Calculated properties

[r2SCAN ΔSCF on HSE06 geometries] Hf0.5Zr0.5O2 (orthorhombic, (100) orientation) on SiO2 (amorphous), added Al atom (bonded to 5 O at 1.81 to 1.87 Å; 1.9 Å into the orthorhombic Hf0.5Zr0.5O2 from the interface) at an O vacancy with 2 Al in place of Zr and Hf beside it (charge 0; 1.2 Å into the orthorhombic Hf0.5Zr0.5O2 from the interface) in a stack (remark: atoms' shifts narrowly missed their lab check; one small model of the interface; the alloy is an ordered stand-in): core-level Al 2p binding energy (from the valence band maximum of orthorhombic Hf0.5Zr0.5O2, calibrated to one measured line) = 72.52 eV
[r2SCAN ΔSCF] W(110)–amorphous Al2O3–W(110) junction with O added at an areal density of 6.2 nm⁻², Al atom (bonded to 5 O at 1.81 to 1.95 Å; bonded to the added O; 3.0 Å into the amorphous Al2O3 from the electrode's outer plane) at interstitial O (1.3 Å outside the electrode's outer plane) in a stack (remark: atoms' shifts narrowly missed their lab check; one small model of the interface; the stack has a lower, rebuilt form; the oxide's binding energies are probably too high): Al 2p XPS peak position in binding energy (EF = 0, calibrated to one measured peak) = 75.46 eV